DFT results

crystal & system & method & remark & result \\
\hline
the gas-phase ion-pair formation e⁻ + CH2SH → CH2⁺ + SH⁻ + e⁻ & parent molecule: sulfanylmethyl radical & ωB97M-V//ωB97X-D3(BJ) & not checked against measurements & thermochemical threshold at 0 K 11.88 eV \\
a-InGaZnO$_4$ obtained at a quenching rate of 3 K ps⁻¹ & Zn atom (bonded to 4 O; 2.87 Å from the defect) at an O vacancy holding two H (charge 0; as two H on metals; the missing O was bonded to 2 In and 1 Zn; nearest metals In at 2.0 Å, In at 2.1 Å, Zn at 2.2 Å, Ga at 2.9 Å and Zn at 3.3 Å) & LAK on r²SCAN geometries & such values missed their lab check; a learned potential made the glass; the sign means little, as η is near 1 & ⁶⁷Zn quadrupole coupling C_Q (eQV_zz/h) 29.6 MHz \\